Simulation summary

We ran LDA on the (110) surface plane of Sr2SeS [P4/mmm] (film 12.4 angstroms in thickness) and found that its EA is 1.9 eV. We ran SCAN on the (100) surface of InGa2Al2P5 [Imm2] (7.8 Å film) and found that its EA is 4.2 eV. When the (11-20) surface of GaAlNP [P3m1] (7.0 Å film) is calculated with GGA-PBE, the EA is 4.3 eV. When the (010) surface plane of HgP4 [P21/c] (film 7.8 angstroms in thickness) is calculated with LDA, the EA is 4.7 eV. We ran PBE+D3(BJ) on a two-dimensional crystal of In3GaS4 (remark: doubtful) and found that its EA is 4.8 eV. We ran r²SCAN+D4 on a (11-20) film of InGaAlAs3 (about 8 Å thick (on the ordered crystal's own axes), with Sb for the outermost As) and found that its EA is 3.9 eV. When the (100) surface plane of copper indium selenide [Pmn21] (film 8.3 angstroms in thickness) is calculated with PBE+D3(BJ), the EA is 4.5 eV. Experimentally, CuInSe2 (chalcopyrite, I-42d) has an electron affinity of 4.58 eV (300 K). We ran GGA-PBE on the (0001) surface of In2S3 [R-3c] (11.7 Å film) and found that its EA is 5.8 eV. We ran r²SCAN+D3(BJ) on a sheet of Pb3SnI8 and found that its EA is 3.6 eV. When a two-dimensional crystal of HfPtS2Se2 [Pm] (2 monolayers) is calculated with r²SCAN+D3(BJ) (remark: doubtful), the EA is 4.8 eV. We ran GGA-PBE on the (11-20) surface plane of Al4BiAs2Sb [R3m] (film 10.7 angstroms in thickness) and found that its EA is 4.3 eV. When a two-dimensional crystal of HfSeTe is calculated with HSE, the EA is 4.6 eV. When the (010) surface plane of sinoite (disilicon dinitride oxide) (film 5.5 angstroms in thickness) is calculated with GGA-PBE, the EA is 3.7 eV. When the (100) surface plane of Li2VAlO4 [Pmmn] (film 10.1 angstroms in thickness) is calculated with GGA-PBEsol, the EA is 2.4 eV. When the (001) surface plane of α-cristobalite silicon(IV) oxide [P41212] (film 8.8 angstroms in thickness) is calculated with GGA-PBE, the EA is 4.3 eV. As measured, SiO2 (phase not stated) has an electron affinity of 0.9 eV. When a two-dimensional crystal of boehmite (HAlO2) [Cmc21] (layer number N = 1) is calculated with PBE+D3, the EA is 1.1 eV.